Calculated properties

- TiF2 + H → TiF + HF reaction with all species adsorbed on N/Ti-terminated TiN(100): rev-vdW-DF2 (remark: freeing the products takes more than this barrier; a reactant or product has no intact minimum) Ti-F bond length in the transition state (breaking bond) 2.68 Å, transition-state F–H distance for the bond being formed 1.02 Å, absolute value of the transition-state imaginary frequency, frozen slab 55 cm⁻¹, net atomic Bader charges summed over the adsorbate in the transition state 0.53 e, zero-point vibrational energy correction to the forward reaction barrier 0.06 eV
- ZrO2:Y (Pca2₁, 6.25% cation-site substitution, 1.56% of O sites vacant for charge balance), (111) film, 0% biaxial strain, Zr30Y2O63 SQS cell, homogeneous polarization switching with polar and spacer layers interchanged: HSE06 on r2SCAN+rVV10 geometries (remark: not checked against measurements) barrier height for polarization switching 31.8 meV per formula unit
- CCHCHCHCCHCHC(ads) → CCHCHCHC(ads) + CHCHC(ads) on N-covered Rh(111), initial N coverage 4.0 atoms nm⁻², lateral cell area: 1.01 nm²: harmonic transition-state theory on r2SCAN+rVV10//rev-vdW-DF2 (remark: the same calculation in rev-vdW-DF2 missed its lab check on clean surfaces' barriers; the layer rearranges into a higher form than its reference, and a lower one may exist; the slab's lower magnetic state isn't used) decadic logarithm of the forward rate coefficient in s⁻¹ at 200 °C -0.4, decadic logarithm of the forward rate coefficient in s⁻¹ at 300 °C 2.1, decadic logarithm of the forward rate coefficient in s⁻¹ at 400 °C 3.9, log10(k_rev/s⁻¹) at 300 °C, per site at unit coverages 2.7
- amorphous In-Ga-Zn-O (In:Ga:Zn = 4:1:1), O atom (bonded to 2 In and 1 Zn; 3.67 Å from the defect) at interstitial H (charge -1; as H on metal; nearest metals In at 1.9 Å, In at 2.0 Å, Ga at 2.8 Å, In at 3.0 Å and In at 3.1 Å): DFT (r2SCAN) (remark: such values missed their lab check; a learned potential made the glass; usually not the lowest form at this charge) C_Q(¹⁷O) 5.40 MHz, electric-field-gradient (EFG) asymmetry η 0.66
- amorphous InGaZnO4, O atom (bonded to 2 In and 2 Zn; 3.84 Å from the defect) at an O vacancy holding one H (charge +1; as H on metal; the missing O was bonded to 1 In, 1 Ga and 2 Zn; nearest metals Ga at 1.9 Å, In at 2.3 Å, Zn at 2.6 Å, Zn at 3.1 Å and In at 3.6 Å): HSE06 on r2SCAN geometries (remark: such values missed their lab check; a learned potential made the glass; includes a lasting rearrangement of the glass) C_Q(¹⁷O) 2.79 MHz
- aqueous half-reaction [Cu(C5H7O2)(H2O)4]⁺ + e⁻ ⇌ [Cu(C5H7O2)(H2O)] + 3 H2O, ligand, in any protonation state: acetylacetonate: LC-ωPBE-D3(BJ)/SMD//B3LYP-D4 with no outer waters and a literature proton hydration energy (remark: the same calculation in ωB97M-V/SMD missed its lab check; the method's mean absolute error on like measurements is 0.44 V) standard-state reduction potential referenced to SHE 0.28 V
- aqueous reaction Si(NH2)2F-NH2 + HF + H3O⁺ (Si–N cleavage, silicon nitride cluster model), 3 additional explicit water molecules, 1 M preassociated etchant, associative pathway: ωB97M-V/C-PCM//B3LYP-D4 (remark: this method missed its lab check; a lower path may exist; ωB97M-V's Si-N barriers are far below those from measured etch rates) effective activation Gibbs energy at 25 °C (maximum rise above the lowest preceding minimum, reactants included) 53.1 kJ mol⁻¹, log10(k_Eyring/s⁻¹) per bond at 25 °C with 1 mol/L pre-associated etchant 3.5
- TaSi2 in P6222, No. 180, substitutional W on the Si site: r2SCAN + defect scattering theory (remark: not checked against measurements) direction-averaged residual resistivity per atomic percent in the dilute limit 71.2 μΩ cm per at.%, specific residual resistivity along the a axis (dilute limit) 77.4 μΩ cm per at.%, residual resistivity increase per at.% of defects along [001], dilute limit 58.7 μΩ cm per at.%
- amorphous In-Ga-Zn-O (In:Ga:Zn = 2:2:1), H atom (neighbours Ga at 1.54 Å (which has 3 O); nearest O at 2.35 and 2.60 Å) at interstitial H (charge -1; as H on metal; nearest metals Ga at 1.5 Å, Ga at 2.5 Å, In at 2.6 Å, In at 3.0 Å and In at 3.1 Å): LAK on r2SCAN geometries (remark: such values missed their lab check, which had only other elements; a learned potential made the glass; usually not the lowest form at this charge; includes a lasting rearrangement of the glass) C_Q(²H) 0.087 MHz, electric-field-gradient (EFG) asymmetry η 0.06
- the gas-phase reaction Ru(chd)(CO)2 + Si(OOH)(OSiH3)3 → RuH(OOSi(OSiH3)3)(chd)(CO)2, second reactant: a molecular model of a hydroperoxide; surface modeled: silica; chd: 1,3-cyclohexadiene: transition-state theory with Eckart tunneling on ωB97M-V//ωB97X-D3(BJ) (remark: not checked against measurements) log10 k_HPL at 100 °C (k in cm³/molecule/s) -23.5, log10 k_HPL at 200 °C (k in cm³/molecule/s) -22.3, log10 k_HPL at 300 °C (k in cm³/molecule/s) -21.5, log10 k_HPL at 400 °C (k in cm³/molecule/s) -20.9
- P42/nmc tetragonal HfO2 containing 6.25% aluminum and 6.25% phosphorus on the metal sites, stress-free, Hf28Al2P2O64 SQS supercell, one configuration: r2SCAN+rVV10 (remark: the tetragonal cell is distorted, and is tetragonal only on average) effective coordination number of aluminum 4.9, mean Al bond length 1.869 Å, effective coordination number of hafnium 6.5, mean Hf bond length 2.122 Å, effective coordination number of phosphorus 4.0, mean P bond length 1.560 Å
- aqueous [Ru(CH3N5)(OH)(H2O)4]²⁺ ion, octahedral, doublet, ligand bound by 1 ring N, protonated at ring N; ligand, in any protonation state: 5-aminotetrazolate: ωB97M-V/SMD//B3LYP-D4 with no outer waters Wiberg bond index (WBI) for Ru–N(ligand ring) 0.49, Ru–OH Wiberg bond index 0.80, minimum ruthenium–water Wiberg bond index 0.27, WBI_max(Ru–OH₂) 0.34
- cubic diamond (C), substitutional F impurity, overall spin moment 1 μB when the defect charge is 0, 2 μB when it is -1: DD-r2SCAN (remark: may be a broken-symmetry spin state; such values missed their lab check) energy released on relaxing charge state 0 from the equilibrium geometry of charge state -1 to its own 0.09 eV, SHR in charge state 0, from the geometry of charge state -1 1.4, ħω_eff, charge state q = 0, along the 0/-1 configuration coordinate 64 meV, energy released on relaxing charge state -1 from the equilibrium geometry of charge state 0 to its own 0.08 eV, SHR in charge state -1, from the geometry of charge state 0 1.3, ħω_eff, charge state q = -1, along the 0/-1 configuration coordinate 63 meV
- gas-phase reaction GeMe3F → GeMe3 + F: PBE0-D3(BJ) length of the Ge-F bond to the dissociating ligand before dissociation 1.757 Å, total bond order to the leaving ligand (Wiberg-Mayer analysis) 0.63, relaxed stretching force constant of the bond being broken 382 N/m, total Bader charge of the departing ligand in the reactant complex -0.75 e, electronic dissociation energy to unrelaxed fragments 557 kJ mol⁻¹
- α-cristobalite SiO2(101) surface with a single-silanol density of 4.9 nm⁻², reaction Mo(CO)6 → Mo(CO)5* + CO (neutral ligand's displacement), lateral cell area of 1.63 nm²: transition-state theory on rev-vdW-DF2//r2SCAN+rVV10 (remark: not checked against measurements) lg(r/s⁻¹) per free surface site, gas → TS, 1 Torr, 100 °C -12.0, lg(r/s⁻¹) per free surface site, gas → TS, 1 Torr, 200 °C -9.2, lg(r/s⁻¹) per free surface site, gas → TS, 1 Torr, 300 °C -7.4, lg(r/s⁻¹) per free surface site, gas → TS, 1 Torr, 400 °C -6.1, log10(k/s⁻¹) from the adsorbed state at 100 °C -5.0, log10(k/s⁻¹) from the adsorbed state at 200 °C -1.3
- ZB InP, complex formed by a P monovacancy and the H interstitial, charge 0, atom: In with 1 H at 2.01 Å and 3 P at 2.53 to 2.60 Å, 2.0 Å from the defect: PBEsol ΔSCF on r2SCAN geometries (remark: such values missed their lab check, which had only other elements; one k-point can split like atoms by about 0.3 eV) ΔBE(In 3d) vs. defect-free bulk 0.24 eV
- wet chemical oxidation of the Si-Si bond of SiH2(OH)-SiH2OH (Si cluster model) with aqueous H2O2, extra explicit H2O: 3, etchant: 1 mol/L, reaction type: multistep oxidation: r2SCAN-D4/SMD//B3LYP-D4 (remark: this method missed its lab check) ΔG(separated reactants → reactant complex) at 25 °C 8.2 kJ mol⁻¹, Gibbs free energy at 25 °C of adduct intermediate Int1 referenced to the infinitely separated reactants 67.5 kJ mol⁻¹, Gibbs free energy of the second intermediate (adduct) relative to the separated reactants at 25 °C 29.1 kJ mol⁻¹, Gibbs energy of the third transition state relative to the separated reactants (2 Si-O bonds form, Si-Si breaks, O-O breaks and 2 H transfers, 25 °C) 41.7 kJ/mol, ΔGPC relative to isolated reactants (T = 25 °C) -559.9 kJ mol⁻¹
- gas-phase reaction Al(OtBu)3 + H2S → Al(OtBu)2(SH) + tBuOH: r2SCAN-D4//PBE0-D3(BJ) (remark: not checked against measurements; the saddle lies below the separated products; the reactants first form a complex; the barrier from the reactants' complex may be much higher) one-step activation enthalpy at 298 K relative to the separated reactants -40.6 kJ mol⁻¹
- wurtzite GaN in P63mc, No. 186, substitutional Pb on the Ga site, charge state +1, free-carrier scattering neglected, defect concentration 1 × 10²⁰ cm⁻³, T = 300 K, RTA: PBEsol (partly with r2SCAN force constants) + T-matrix and Boltzmann transport (remark: the same calculation in r2SCAN missed its lab check on dopants that give free carriers; the defect's scattering is probably a little low; from a small supercell, whose images affect the defect strongly) frequency below which phonons carry 50% of the heat 3.3 THz, phonon mean free path Λ corresponding to a normalized cumulative thermal conductivity of 50% 160 nm
- an isolated pair of neutral Mg and Cl atoms, lowest electronic state found, the interaction energy over the bare nuclei's repulsion: scalar-relativistic r2SCAN (remark: not checked against measurements) screening function at an interatomic distance of 0.125 Å 0.441, screening function at an interatomic distance of 0.15 Å 0.389, screening function at an interatomic distance of 0.2 Å 0.302, screening function at an interatomic distance of 0.25 Å 0.237, screening function at an interatomic distance of 0.3 Å 0.191, screening function at an interatomic distance of 0.35 Å 0.159
- gaseous ZrCl4(C2H4)⁻, doublet, anion of: tetrachloro(ethylene)zirconium: ωB97X-D3(BJ) min. Zr-Cl distance (centre to ligand) 2.423 Å, longest Zr–Cl distance from the central atom to a ligand 2.450 Å, min. Zr-C distance (centre to ligand) 2.400 Å, longest Zr–C distance from the central atom to a ligand 2.408 Å, smallest C2H4-Zr-Cl angle 85 degrees, largest C2H4-Zr-Cl angle 120 degrees
- reaction Al(acac)* → Al* + acac* on Al-terminated RuAl(100), acac: acetylacetonate: harmonic transition-state theory on rev-vdW-DF2 (remark: this method missed its lab check on barriers) decadic logarithm of the forward rate coefficient in s⁻¹ at 200 °C 0.6, decadic logarithm of the forward rate coefficient in s⁻¹ at 300 °C 3.0, decadic logarithm of the forward rate coefficient in s⁻¹ at 400 °C 4.8, log10(k_rev/s⁻¹) at 300 °C, per site at unit coverages 11.4
- gaseous FeF(CO)4⁺, quintet, cation of: tetracarbonylfluoroiron: ωB97X-D3(BJ) (remark: a ground state's spin is unsure) Fe–F separation 1.761 Å, min. Fe-C distance (centre to ligand) 2.206 Å, longest Fe–C distance from the central atom to a ligand 2.314 Å, minimum C-Fe-C angle 90 deg, maximum C–Fe–C valence angle 179 deg, minimum bond angle θ(C–Fe–F) 90 deg
- amorphous In-Ga-Zn oxide (In:Ga:Zn = 5:1:6), In atom (bonded to 5 O; 3.82 Å from the defect) at an O vacancy (charge +2; the missing O was bonded to 2 In and 2 Zn; nearest metals Zn at 1.9 Å, In at 2.2 Å, In at 2.3 Å, Zn at 2.6 Å and Ga at 3.2 Å): DFT (r2SCAN) (remark: not checked against measurements; a learned potential made the glass; without the cell's charged background, about 0.2 eV higher per unit of positive charge; with the core hole its sign may differ) initial-state contribution to the In 1s binding energy shift from the average over In atoms in the defect-free film -0.08 eV, initial-state contribution to the In 1s binding energy shift, referenced to the same atom with no defect present -0.06 eV
- the reaction SiF2I2* → SiF2I* + I* on Ni/Si-terminated NiSi(111): rev-vdW-DF2 (remark: this method missed its lab check) activation barrier relative to the adsorbed reactant 0.19 eV, transition-state level on the energy profile, with the gas-phase reactant as zero -0.38 eV
- gas-phase DEA reaction PI2 + e⁻ → PI + I⁻: B2GP-PLYP-D3(BJ)//ωB97X-D3(BJ) (remark: not checked against measurements) thermochemical onset at 0 K -0.91 eV
- gaseous Mo(C4H6)(CO)⁻, doublet, anion of: (butadiene)(carbonyl)molybdenum: PBE0-D3(BJ)//ωB97X-D3(BJ) (remark: a ground state's spin is unsure) ΔEel(doublet → quartet) 0.11 eV
- PtAl in P213, free-standing 0.42 nm diameter [111] nanowire, 8 atoms per repeat, as Al4Pt4, 300 K, current along the wire: RPBE on rescaled r2SCAN geometries (remark: not checked against measurements; partly reconstructed from the ideal cut) ballistic conductance at -0.2 eV relative to the Fermi level 0.575 G₀, ballistic conductance at -0.1 eV relative to the Fermi level 0.0277 G₀, ballistic conductance at +0.1 eV relative to the Fermi level 0.0053 G₀, ballistic conductance at +0.2 eV relative to the Fermi level 0.185 G₀
- isolated system of one neutral nickel atom and one neutral xenon atom, lowest state found, referenced to the free atoms: scalar-relativistic r2SCAN (remark: not checked against measurements) potential energy of interaction with the atoms 1.3 Å apart 38.96 eV, potential energy of interaction with the atoms 1.4 Å apart 24.82 eV, potential energy of interaction with the atoms 1.5 Å apart 15.71 eV, potential energy of interaction with the atoms 1.6 Å apart 9.818 eV, potential energy of interaction with the atoms 1.8 Å apart 3.649 eV, potential energy of interaction with the atoms 2 Å apart 1.353 eV
- gas-phase dissociative ionization e⁻ + AsH2(NHMe) → AsH2 + NHMe⁺ (rearranged) + 2 e⁻: CCSD(T)//ωB97X-D3(BJ) (remark: not checked against measurements) thermochemical onset at 0 K 8.47 eV
- amorphous In-Ga-O with In:Ga = 1:2, In atom (bonded to 6 O; to 5 O without the defect; 2.55 Å from the defect) at interstitial H (charge -1; as a hydroxyl; nearest metals Ga at 2.5 Å, In at 2.6 Å, Ga at 2.6 Å, In at 2.8 Å and Ga at 2.9 Å): LAK on r2SCAN geometries (remark: such values missed their lab check, which had only other elements; a learned potential made the glass; metals trap two of the electrons, and in HSE06 such forms are almost never as stable as charge +1; includes a lasting rearrangement of the glass) nuclear quadrupole interaction constant C_Q(¹¹⁵In) 178 MHz
- an isolated pair of neutral Ne and Te atoms, lowest electronic state found, relative to the separate atoms: scalar-relativistic r2SCAN (remark: not checked against measurements) potential energy of interaction with the atoms 0.5 Å apart 1013.1 eV, potential energy of interaction with the atoms 0.6 Å apart 580.4 eV, potential energy of interaction with the atoms 0.7 Å apart 357.3 eV, potential energy of interaction with the atoms 0.8 Å apart 228.1 eV, potential energy of interaction with the atoms 0.9 Å apart 143.4 eV, potential energy of interaction with the atoms 1 Å apart 89.05 eV